Calculated properties

Calculations on tetragonal (P42/nmc) Hf0.5Zr0.5O2 with Sc on 18.8% of the cation sites and compensating vacancies on 4.69% of the O sites (stress-free, one quasi-random Hf13Zr13Sc6O61 cell) with r2SCAN (remark: the same calculation in r2SCAN+rVV10 missed its lab check; the polar phase is strongly distorted; a more distorted form of the stress-free polar phase is lower; the tetragonal cell is distorted, and is tetragonal only on average; nearer to cubic than to tetragonal) yield an energy above the polar orthorhombic phase (Pca2_1) of -28.1 meV per formula unit.
Calculations on antipolar orthorhombic Pbca Hf0.5Zr0.5O2 with a cadmium cation fraction of 3.12% and a compensating oxygen-vacancy concentration of 1.56% of O sites (zero external stress, random alloy modelled by one Zr16Hf15CdO63 SQS) with HSE06 on r2SCAN+rVV10 geometries (remark: not checked against measurements) yield an energy above the polar orthorhombic phase (Pca2_1) of -9.3 meV per formula unit.
Calculations on centrosymmetric orthorhombic (Pbcn) Hf0.5Zr0.5O2 with Lu dopants on 12.5% and Nb dopants on 12.5% of the metal sites (zero external stress, random alloy modelled by one Hf12Zr12Lu4Nb4O64 SQS) with r2SCAN (remark: not checked against measurements) yield an energy above the polar orthorhombic phase (Pca2_1) of 26.4 meV per formula unit.
Calculations on antipolar orthorhombic (Pbca) ZrO2 co-doped with 12.5 cat.% Sc and 12.5 cat.% Nb (zero external stress, random alloy modelled by one Zr24Sc4Nb4O64 SQS) with r2SCAN (remark: not checked against measurements) yield an energy above the polar orthorhombic phase (Pca2_1) of -8.2 meV per formula unit.
With r2SCAN+rVV10, we obtain for ZrO2, tetragonal, S.G. P42/nmc, cation sites 12.5% Lu and 12.5% Ta (zero external stress, random alloy modelled by one Zr24Lu4Ta4O64 SQS) (remark: this method missed its lab check) an energy above the polar orthorhombic phase (Pca2_1) of 4.4 meV per formula unit.
Calculations on Hf0.5Zr0.5O2:Gd,F (antipolar Pbca, Gd = 3.12% of cations, F = 1.56% of anions) (zero external stress, random alloy modelled by one Zr16Hf15GdO63F SQS) with PBEsol (remark: not checked against measurements) yield an energy above the polar orthorhombic phase (Pca2_1) of -12.1 meV per formula unit.
Calculations on Bi-doped tetragonal (P42/nmc) ZrO2 with Bi on 12.5% of cation sites and compensating vacancies on 3.12% of O sites (zero external stress, random alloy modelled by one Zr28Bi4O62 SQS) with r2SCAN (remark: the same calculation in r2SCAN+rVV10 missed its lab check) yield an energy above the polar orthorhombic phase (Pca2_1) of -17.1 meV per formula unit.
Calculations on Pbca Hf0.5Zr0.5O2 doped with 3.12% Ca on the cation sublattice, with 1.56% charge-compensating plus 1.56% uncompensated vacancies on the O sublattice (zero external stress, random alloy modelled by one Zr16Hf15CaO62 SQS) with r2SCAN (remark: not checked against measurements) yield an energy above the polar orthorhombic phase (Pca2_1) of -11.2 meV per formula unit.
With HSE06 on r2SCAN+rVV10 geometries, we obtain for Al-doped tetragonal (P42/nmc) ZrO2 with Al on 18.8% of cation sites and compensating vacancies on 4.69% of O sites (zero external stress, random alloy modelled by one Zr26Al6O61 SQS) (remark: the same calculation in r2SCAN+rVV10 missed its lab check; the polar phase is strongly distorted; the tetragonal cell is distorted, and is tetragonal only on average) an energy above the polar orthorhombic phase (Pca2_1) of -85.0 meV per formula unit.
With PBEsol, we obtain for monoclinic (P21/c) ZrO2 with Al on 12.5% of the cation sites and F on 6.25% of the anion sites (stress-free, one quasi-random Zr28Al4O60F4 cell) (remark: not checked against measurements; the polar phase is strongly distorted; a more distorted form of the stress-free polar phase is lower) an energy above the polar orthorhombic phase (Pca2_1) of -57.3 meV per formula unit.
With r2SCAN+rVV10, we obtain for tetragonal (P42/nmc) Hf0.5Zr0.5O2 with Y on 6.25% of the cation sites, Gd on 6.25% of the cation sites and compensating vacancies on 3.12% of the O sites (stress-free, one quasi-random Hf14Zr14Y2Gd2O62 cell) (remark: this method missed its lab check; the tetragonal cell is distorted, and is tetragonal only on average; nearer to cubic than to tetragonal) an energy above the polar orthorhombic phase (Pca2_1) of -27.2 meV per formula unit.
With HSE06 on r2SCAN+rVV10 geometries, we obtain for non-polar orthorhombic (Pbcn) HfO2 with Sc on 6.25% of the cation sites, compensating vacancies on 1.56% of the O sites and uncompensated vacancies on 3.12% of the O sites (zero external stress, random alloy modelled by one Hf30Sc2O61 SQS) (remark: not checked against measurements) an energy above the polar orthorhombic phase (Pca2_1) of 34.5 meV per formula unit.
With r2SCAN, we obtain for monoclinic (P21/c) Hf0.5Zr0.5O2 with Ti on 6.25% of the cation sites (stress-free, one quasi-random Hf15Zr15Ti2O64 cell) (remark: not checked against measurements) an energy above the polar orthorhombic phase (Pca2_1) of -58.4 meV per formula unit.
With LDA, we obtain for Hf0.5Zr0.5O2:Ga,Nb (12.5 and 12.5 cat%, respectively) in the monoclinic P21/c phase (zero external stress, random alloy modelled by one Hf12Zr12Ga4Nb4O64 SQS) (remark: not checked against measurements) an energy above the polar orthorhombic phase (Pca2_1) of -45.5 meV per formula unit.
Calculations on tetragonal (P42/nmc) ZrO2 doped with Sn on 3.12% of the cation sites, plus uncompensated vacancies on 1.56% of the O sites (zero external stress, random alloy modelled by one Zr31SnO63 SQS) with r2SCAN (remark: the same calculation in r2SCAN+rVV10 missed its lab check) yield an energy above the polar orthorhombic phase (Pca2_1) of 21.6 meV per formula unit.
With LDA, we obtain for tetragonal (P42/nmc) HfO2 with Pb on 9.38% of the cation sites and compensating vacancies on 4.69% of the O sites (stress-free, one quasi-random Hf29Pb3O61 cell) (remark: the same calculation in r2SCAN+rVV10 missed its lab check; the tetragonal cell is distorted, and is tetragonal only on average) an energy above the polar orthorhombic phase (Pca2_1) of -23.0 meV per formula unit.